First-principles data

Compound & Space group & Theory & Result & measured \\
\hline
Mg$_3$VS$_4$ & P4/mmm, No. 123 & r²SCAN+rVV10 & volumetric mass density 3.06 g cm⁻³; energy relative to the most stable decomposition products 38 meV/atom; cohesive energy of the solid 4.41 eV per atom & - \\
LaGaSb$_2$ & C222$_1$, No. 20 & DFT (r2SCAN) & principal EFG component V$_{zz}$ at Ga -6.19 10²¹ V/m²; asymmetry parameter of the electric field gradient at the gallium site 0.27; ν$_{NQR}$(⁶⁹Ga) 12.97 MHz; Ga-69 QCC 25.61 MHz & - \\
In$_2$SnSe$_4$ & P$\bar{3}$m1, No. 164 & DFT (r2SCAN) & average volume per atom 30.4 A^3/atom & - \\
Sr4Ta3VO12 & R-3 & DFT (r2SCAN) & formation enthalpy -3.20 eV per atom & - \\
Cs2Sc(HPO3)2Cl & P-3m1 & DFT (r2SCAN) & net magnetization 0.00 Bohr magnetons per atom & - \\
Nb$_9$V & R$\bar{3}$m, No. 166 & DFT (r2SCAN) & net magnetization 0.00 Bohr magnetons per atom & - \\
vaterite CaCO$_3$ (C2 model) & - & DFT (r2SCAN) & volumetric mass density 2.67 g cm⁻³; energy relative to the most stable decomposition products 5 meV/atom; cohesive energy of the solid 6.07 eV per atom & CaCO3 (R-3c): cohesive energy = 2849.3 kJ/mol (298 K, enthalpy of atomisation at 298.15 K); CaCO3 (trigonal (marble), R-3c): density = 2.71 g/cm³ \\
CsBiO3 & Pm-3m & DFT (r2SCAN) & volumetric mass density 7.95 g cm⁻³; energy relative to the most stable decomposition products 162 meV/atom; cohesive energy of the solid 3.38 eV per atom; density of states at the Fermi energy 0.51 per eV per atom & - \\